First-principles data

crystal; space group; system; functional; result; experimental value
hexagonal In; P-6m2; -; r2SCAN+rVV10; "density 6.95 g/cm³; energy above competing phases 45 meV/atom; cohesive energy 2.60 eV/atom; states at Fermi level 0.47 per eV per atom"; "In (A6, I4/mmm): density 7.31 g/cm³ (298 K); In (I4/mmm): cohesive energy 58 kcal/mol (298 K)"
monoclinic Ti12O23; C2/m; -; GGA-PBEsol; "density 4.01 g/cm³; energy above competing phases 6 meV/atom; states at Fermi level 0.19 per eV per atom"; -
Ni7Pt; R-3m; -; r²SCAN; "density 11.01 g/cm³; energy above competing phases 96 meV/atom; cohesive energy 4.73 eV/atom; states at Fermi level 1.15 per eV per atom"; -
hexagonal Nb12Al4SiC6P; P-6; -; r²SCAN; "density 6.56 g/cm³; energy above competing phases 82 meV/atom; cohesive energy 6.66 eV/atom; states at Fermi level 0.31 per eV per atom"; -
Cu3PO4; P-3m1; -; r²SCAN; "density 5.22 g/cm³; energy above competing phases 98 meV/atom; cohesive energy 4.56 eV/atom"; -
monoclinic Sr5CaCu12Si6Se24; C2; -; DFT-LDA; "density 5.27 g/cm³; energy above competing phases 46 meV/atom"; -
triclinic Bi6CdO4(PO4)4; P-1; -; r²SCAN; "density 7.20 g/cm³; energy above competing phases -25 meV/atom; cohesive energy 4.69 eV/atom"; -
spinel CuRh2S4; Fd-3m; -; r²SCAN; "density 5.60 g/cm³; energy above competing phases -46 meV/atom; cohesive energy 4.38 eV/atom; states at Fermi level 0.75 per eV per atom"; density 5.48 g/cm³ (cuprorhodisite)
CsCl-type RhAl; -; -; r²SCAN; "density 8.18 g/cm³; energy above competing phases -177 meV/atom; cohesive energy 5.68 eV/atom; states at Fermi level 0.22 per eV per atom"; density 8.1 g/cm³ (X-ray)
Ruddlesden–Popper Sr3Ti2O7; I4/mmm; -; r²SCAN; "density 5.04 g/cm³; energy above competing phases -2 meV/atom; cohesive energy 6.28 eV/atom"; -
cubic Ce3ZrO8; Pm-3m; -; r²SCAN; "density 6.93 g/cm³; energy above competing phases 48 meV/atom; cohesive energy 7.04 eV/atom"; -
Ca3V12SbO32; Cm; -; HSE; "density 3.46 g/cm³; energy above competing phases 35 meV/atom"; -
rhombohedral NaZn2Ta2F15; R-3c; -; r²SCAN; "density 4.62 g/cm³; energy above competing phases 50 meV/atom; cohesive energy 4.82 eV/atom"; -
tetragonal CsV7O16; P-4; -; r²SCAN; "density 3.67 g/cm³; cohesive energy 5.83 eV/atom; states at Fermi level 0.203 per eV per atom"; -
WO3; P-421m; -; r²SCAN; "density 6.73 g/cm³; energy above competing phases 10 meV/atom; cohesive energy 6.43 eV/atom"; WO3 (P21/c): density 7.16 g/cm³, cohesive energy 2439.8 kJ/mol, or 6.3217 eV per atom (enthalpy of atomisation at 298.15 K)
Nb2CrB2; P4/mbm; -; r²SCAN; "density 7.54 g/cm³; energy above competing phases 23 meV/atom; cohesive energy 6.40 eV/atom; states at Fermi level 0.27 per eV per atom"; -
rhombohedral CdIn15O24; R-3; -; r²SCAN; "density 7.00 g/cm³; cohesive energy 4.40 eV/atom; states at Fermi level 0.224 per eV per atom"; -
rhombohedral SnV2I6; R3m; -; r2SCAN+rVV10; "density 5.18 g/cm³; energy above competing phases 22 meV/atom; cohesive energy 3.17 eV/atom"; -
Zn2Ge3O8; P4332; -; r²SCAN; "density 5.71 g/cm³; energy above competing phases 5 meV/atom; cohesive energy 4.65 eV/atom"; density 5.72 g/cm³ (ordered spinel, X-ray density)
monoclinic PaHfO4; P2/c; -; r²SCAN; "density 9.88 g/cm³; energy above competing phases 54 meV/atom; cohesive energy 7.78 eV/atom"; -
rhombohedral Y4N2SF2; R-3m; -; r²SCAN; "density 5.37 g/cm³; energy above competing phases 50 meV/atom; cohesive energy 6.07 eV/atom; states at Fermi level 0.29 per eV per atom"; -
hexagonal La4O; P6_3mc; spin-paired calculation; r²SCAN; "density 6.47 g/cm³; cohesive energy 4.88 eV/atom; states at Fermi level 0.921 per eV per atom"; -
monoclinic Fe2Cr4O15; C2; -; r2SCAN+U+rVV10; "density 3.34 g/cm³; energy above competing phases 54 meV/atom"; -
apatite-type Ba5V3O12Cl; -; -; r2SCAN+U; "density 4.71 g/cm³; energy above competing phases -10 meV/atom"; -